DFT results

When Mo substituting for Ta in Ta2Pd [Fmmm] (1 in 18) is calculated with DFT (PBEsol), the average DOS within approximately ±0.4 eV of the Fermi level is 0.721 states/eV per atom.